Calculated properties

r2SCAN predicts that CaCoN₂Sr (C2/m) has an energy above hull of 42 meV/atom, a cohesive energy of 4.35 eV/atom and a density of 4.17 g/cm³.
r²SCAN+rVV10 predicts that C₁₁H₉ClN₂O₂ (P1̄) has an energy above hull of 276 meV/atom, a cohesive energy of 5.08 eV/atom and a density of 1.55 g/cm³.
r2SCAN gives MgTi₄Zn₅ (P4/mmm) an absorption of a small sphere in water (400 to 700 nm) of 13 μm²/μm³ and an absorption of a small sphere in water (700 to 1350 nm) of 5.2 μm²/μm³.
r²SCAN+rVV10 gives Y4SbAs2Te (P2/m) (remark: metallic, and in good metals electrons carry most of the heat) a bulk over shear modulus of 1.52, a longitudinal sound speed of 4.92 km/s, a transverse sound speed of 2.91 km/s, a mean sound speed of 3.22 km/s, a Debye temperature of 321 K and a minimum lattice thermal conductivity of 0.67 W/(m K).
r2SCAN predicts that VFe4Ir15 (P4/mmm) has an electrons per atom (filled shells, V 3d) of 3.8, a band centre from the Fermi level (filled shells, V 3d) of -2.64 eV, an electrons per atom (filled shells, Fe 3d) of 6.5, a band centre from the Fermi level (filled shells, Fe 3d) of -3.59 eV, an electrons per atom (filled shells, Ir 5d) of 7.9 and a band centre from the Fermi level (filled shells, Ir 5d) of -3.56 eV.
r2SCAN predicts that In₈Mg₄Sr (I4/mmm) has a quadrupole coupling size (Mg) of 1.32 MHz and a highest NQR line (Mg) of 0.377 MHz.
r²SCAN+U gives Mn₅O₂₂P₆ (P2₁/c) a volume of 13.2 Å³ per atom.
r²SCAN+rVV10 gives C32H26CoF6N4O6 (P-1) a site moments (Co) of 2.60 μB.
r2SCAN gives O₁₀PbS₃ (Pbcn) a bulk over shear modulus of 1.96, a longitudinal sound speed of 3.45 km/s, a transverse sound speed of 1.90 km/s, a mean sound speed of 2.12 km/s, a Debye temperature of 263 K and a minimum lattice thermal conductivity of 0.70 W/(m K).
r²SCAN+rVV10 gives Br₉Fr₃Sn₂ (P3̄m1) a states at the Fermi level per eV per atom of its element (Sn 5s) of 0.057, a states at the Fermi level per eV per atom of its element (Sn 5p) of 0.012 and a states at the Fermi level per eV per atom of its element (Br 4p) of 0.021.
r2SCAN gives Ca₃Ga₃Si₂ (Cmcm) an energy of formation of -0.55 eV per atom.
r2SCAN predicts that Au₃Ca₂ (P4/mbm) has an interband ε2 (3 eV) of 5.0 and an interband ε2 (5 eV) of 5.2.